DFT results

crystal & symmetry & case & functional & remark & result \\
\hline
substitutional nitrogen impurity (N_O) in an amorphous oxide of In and Zn in the atomic ratio 5:1 & - & averaged over sites & HSE06 (relaxed in HSE06) & a learned potential made the glass; not checked against measurements, and a related check on crystals missed; the RPA puts such levels lower in energy & transition level below conduction band (+1/-1) 0.17 eV \\
bare (110)-oriented RuO$_2$ surface & - & ordered monolayer of the carboxylic acid C5H10O2 (R-COOH → RCOO* + H*, R = butyl, H* on a surface anion), surface density 5.1 molecules per nm², 2 in each cell & optB88-vdW on rev-vdW-DF2 geometries & not checked against measurements; r2SCAN+rVV10's magnetism here may be an artefact; not every molecule is bonded to the surface; protons moved, so the layer isn't quite the equation's product; without spin, though the layer may be magnetic & reaction energy per molecule (from the uncoated surface and the gas, negative if favourable) -2.29 eV \\
reaction HI* → H* + I* on Ru(0001) precovered with 1.3 hfac per nm² & - & 1.59 nm² cell, hfac: hexafluoroacetylacetonate & optB88-vdW//rev-vdW-DF2 & the same calculation in rev-vdW-DF2 missed its lab check on clean surfaces' barriers; the clean surface's value is doubtful; the saddle is mainly another motion than the bond's breaking; the clean surface's cell may differ in width & energy of the transition state less that on the clean surface, both relative to the gas -0.16 eV \\
V_O near the Al$_2$O$_3$/4H-SiC(0001) interface & - & in a-Al$_2$O$_3$ 0.8 Å from interface 1, the Si-face 4H-SiC(0001)/a-Al$_2$O$_3$ interface & TASK & one site in one model; one charge is only metastable; the glass itself may hold the carrier; includes a wider rearrangement of the stack; the same calculation in HSE06 missed its lab check & transition level above valence band of 4H-SiC (0/-2) 3.67 eV \\
free-standing (101) slab of tetragonal (P42/nmc) Hf$_{0.5}$Zr$_{0.5}$O$_2$ with 6 cation layers & - & indices relative to a 3.6 × 3.6 × 5.2 Å cell, Hf and Zr ordered in alternate planes, without passivation, 2 Dy_Hf and 1 O vacancy per 45 Å² cell, dopants in the slab's central layers & PBEsol on r²SCAN+rVV10 geometries & not checked against measurements; the doped film is only metastable; includes a rearrangement of a face & solution energy (taking up bixbyite Dy2O3 and giving off monoclinic HfO2) -0.246 eV per Dy; magnitude of the change on doping in the vacuum-level step 0.41 eV \\
the reaction SiF* → F* + Si* on Si-terminated HfSi(210) (axes b < c < a) & - & - & harmonic transition-state theory on RPBE//rev-vdW-DF2 & - & log10 of the forward rate constant in s⁻¹ (200 °C) 11.5; log10 of the forward rate constant in s⁻¹ (300 °C) 11.7; log10 of the forward rate constant in s⁻¹ (400 °C) 11.9; log10 of the backward rate constant in s⁻¹ (300 °C, per site at unit coverages) 4.7 \\
As substitutional at the Se site of freestanding single-layer 1T-SnSe$_2$ & - & - & HSE & a lower bound, as the guest's own compounds aren't counted; not checked against measurements & formation energy when neutral (Sn-rich, with As from solid As) 1.34 eV; formation energy when neutral (Se-rich, with As from solid As) 1.94 eV \\
monoclinic HfO2 & P21/c & Si on Hf's site next to interstitial Li, charge 0, spin 1/2, about C1 symmetry, nucleus: Li with 5 O at 1.90 to 2.21 Å, 1 Si at 2.36 Å and 4 Hf at 2.63 to 2.80 Å, part of the defect, 2.36 Å from the atom with the most spin & HSE & this charge is never the stable one & isotropic ⁷Li hyperfine coupling a 28.7 MHz; axial ⁷Li hyperfine coupling b (A∥ = a + 2b) 5.49 MHz; quadrupole coupling eQVzz/h of ⁷Li -0.11 MHz; net spin on the atom (in its Voronoi cell) 0.119 electrons; net s spin on the atom (in its PAW sphere) 0.003 electrons; net p spin on the atom (in its PAW sphere) 0.010 electrons \\